Calculated properties

alpha-lithium iridate (C2/m) / SCAN (remark: in its own antiferromagnetic order) / net magnetic moment μ: 0.00 μB/atom